Rh₄CdMg₇ (C2), middle pair by HSE06 hybrid DFT (remark: doubtful: it includes the strain energy of another functional's geometry) → E(pair) − E(isolated defects) 0.025 eV
Sr₂Ba₄O₅N (C2/c), far pair by r2SCAN meta-GGA (remark: doubtful: it includes the strain energy of another functional's geometry) → E(pair) − E(isolated defects) -0.059 eV
Ni₅SbGe₂S₈ (P4̄2m), middle pair by HSE06 hybrid DFT (remark: doubtful: it includes the strain energy of another functional's geometry) → E(pair) − E(isolated defects) 0.205 eV
Rh₄BaSO₇ (R3̄m), far pair by GGA-PBEsol → E(pair) − E(isolated defects) -0.055 eV
Ti₆O₁₁Cl (Cm), far pair by r2SCAN meta-GGA (remark: doubtful: the reference from which the result counts may be unsound) → E(pair) − E(isolated defects) 1.478 eV
Sr2In4O7N (P1), close pair by MS-B86bl (remark: doubtful: it includes the strain energy of another functional's geometry) → E(pair) − E(isolated defects) -0.027 eV
Ca2La2Ag8Si7Ge (Imma), far pair by HSE06 hybrid DFT (remark: doubtful: it includes the strain energy of another functional's geometry) → E(pair) − E(isolated defects) -0.003 eV
Zn₈BS₉ (Cm), close pair by CHGNet 0.3.0 (machine-learned potential) → E(pair) − E(isolated defects) -0.152 eV